1. Fe5Co2 in R-3m, (10-14) surface: r2SCAN+rVV10 E_surf 3.1 J m⁻²
2. tetragonal Hf5ScSi4 in #83, (130) facet: r2SCAN E_surf 2.1 J m⁻²
3. trigonal In2Te in #164, (01-11) facet: r2SCAN E_surf 0.2 J m⁻²
4. ZrRu6P4 in P-6m2, (11-21) surface: r2SCAN E_surf 2.1 J m⁻²
5. tetragonal Zn8Mn in #139, (411) facet: r2SCAN (remark: perhaps lowered by a distortion) E_surf 0.8 J m⁻²
6. rhombohedral Sr6K in #148, (11-20) facet: r2SCAN E_surf 0.3 J m⁻²
7. monoclinic Pd5Fe2 in #15, (010) facet: r2SCAN E_surf 1.6 J m⁻²
8. cubic Bi4Au3Lu3 in #220, (100) facet: r2SCAN E_surf 0.8 J m⁻²
9. hexagonal Ta3SiN2 in #194, (10-10) facet: r2SCAN E_surf 1.4 J m⁻²
10. RbB6 in Pm-3m, (111) surface: r2SCAN E_surf 1.3 J m⁻²
11. orthorhombic Si2CN4 in #32, (111) facet: r2SCAN+rVV10 (remark: may be polar) E_surf 1.9 J m⁻²
12. rhombohedral Al4ZnAs4Se in #160, (11-23) facet: r2SCAN (remark: may be polar) E_surf 0.9 J m⁻²